Calculated properties

compound  symmetry  theory  result
vacancy-ordered double perovskite Cs2CrI6  Fm-3m  r²SCAN+U+rVV10  Cr-3d N(EF) per eV per Cr atom 0.032; I-5p N(EF) per eV per I atom 1.28
orthorhombic Mg2C3  Pnnm  DFT (r2SCAN)  main component Vzz of the EFG tensor at Mg 1.24 ×10²¹ V/m²; (Vxx − Vyy)/Vzz at the Mg site 0.06; absolute value of the nuclear quadrupole coupling constant of magnesium 5.97 MHz; highest-frequency Mg NQR line 1.79 MHz
orthorhombic KGaH4  Pnma  DFT (r2SCAN)  main component Vzz of the EFG tensor at K -0.54 ×10²¹ V/m²; (Vxx − Vyy)/Vzz at the K site 0.40; absolute value of the nuclear quadrupole coupling constant of potassium 0.788 MHz; highest-frequency K NQR line 0.404 MHz; main component Vzz of the EFG tensor at Ga -1.73 ×10²¹ V/m²; (Vxx − Vyy)/Vzz at the Ga site 0.40
(H3O)4(SO4)2·9H2O  Cm  r²SCAN+rVV10 shifted to the HSE06 gap  n(0) 1.47; clamped-ion dielectric permittivity ε(∞) 2.16; index of refraction n for 589 nm light 1.48; Δn (long-wavelength limit) 0.008; birefringence at 589 nm 0.008; Vd 90
orthorhombic LiLa2InS5  Cmc21  DFT (r2SCAN)  volume per atom 22.3 Å3/atom
hexagonal Mg4IrPdIn2  P-6m2  DFT (r2SCAN)  width of the hyperbolic region 0.00 eV; average interband ε₂ between 800 and 2500 nm 22
monoclinic RbThTe2Cl  P21/m  r²SCAN+rVV10  closest Th–Cl contact distance 2.67 Å; closest Th–Te contact distance 3.08 Å; closest Rb–Cl contact distance 3.23 Å
monoclinic Tl2PbUSe4  P2/m  r²SCAN+rVV10  average Bader charge of Tl 0.56 e; average Bader charge of Pb 0.94 e; average Bader charge of U 1.95 e; average Bader charge of Se -1.00 e
TlPdGaF6  P312  DFT (r2SCAN)  formation enthalpy -2.19 eV atom⁻¹
C6H4BCl3N2Se  C2/m  DFT (r2SCAN)  Eg (r2SCAN, no SOC) 1.73 eV
monoclinic Co5IrTe12  C2/m  r²SCAN+rVV10  closest Co–Te contact distance 2.53 Å; closest Ir–Te contact distance 2.64 Å
tetragonal AgAlSnTe4  I-4  r²SCAN+rVV10  elastic modulus c11 42.6 GPa; elastic modulus c12 19.4 GPa; elastic modulus c13 26.7 GPa; elastic modulus c33 44.5 GPa; elastic modulus c44 22.8 GPa; elastic modulus c66 18.8 GPa
Ra4PbF10  R-3m  r²SCAN+SOC  spin splitting of the valence band 0.00 meV; k-linear spin-splitting coefficient of the valence band 0.00 eV Å; magnitude of the conduction-band spin splitting 0.00 meV; conduction-band spin-splitting constant α 0.00 eV Å
Ta2Nb10RuAu3  Pmmm  DFT (r2SCAN)  real part of the dielectric function at 633 nm -7.1; imaginary dielectric function ε2(633 nm) 36
Ni4PtCu  Cmmm  DFT (r2SCAN)  imaginary dielectric function ε2 (interband only) at 3 eV 12; imaginary dielectric function ε2 (interband only) at 5 eV 4.9
monoclinic La2TaMoN5  P21  DFT (r2SCAN)  average Bader volume of La 18.3 Å^3; average Bader volume of Ta 11.2 Å^3; average Bader volume of Mo 12.1 Å^3; average Bader volume of N 13.7 Å^3
triclinic C20H22N2O10  P-1  r²SCAN+rVV10 shifted to the HSE06 gap  n (λ = 589 nm, E at 40° to b) 1.62; refractive index n in the crystallographic c direction at λ = 589 nm 1.78; index of refraction at 589 nm along a principal axis tilted 39° from a 2.10
trigonal Zr3Te2S4  P3m1  r²SCAN+rVV10  Zr-4d N(EF) per eV per Zr atom 0.24; Te-5s N(EF) per eV per Te atom 0.001; Te-5p N(EF) per eV per Te atom 0.063; S-3p N(EF) per eV per S atom 0.048
monoclinic Cs2CeAg2S4  C2/m  r²SCAN+rVV10  hole effective mass along b 0.58 m_e; hole effective mass along the a axis 6.6 m_e
Mn5Pd6Ga  Immm  DFT (r2SCAN)  main component Vzz of the EFG tensor at Ga -0.30 ×10²¹ V/m²; (Vxx − Vyy)/Vzz at the Ga site 0.44; absolute value of the nuclear quadrupole coupling constant of gallium 1.25 MHz; highest-frequency Ga NQR line 0.643 MHz
orthorhombic CsK2AgS2  Pnnm  hybrid DFT (HSE06)  calculated bandgap energy 3.36 eV
tetragonal In3SbTe2  I4/mmm  r²SCAN+rVV10  average interband ε₂ between 800 and 2500 nm 15
hexagonal Y3AuAl3Sn2  P-62m  DFT (r2SCAN)  Y-4d N(EF) per eV per Y atom 0.70; Au-5d N(EF) per eV per Au atom 0.17; Al-3p N(EF) per eV per Al atom 0.24; Sn-5s N(EF) per eV per Sn atom 0.027; Sn-5p N(EF) per eV per Sn atom 0.24
monoclinic C9H13NO4  P21  r²SCAN+rVV10  formation enthalpy -0.25 eV atom⁻¹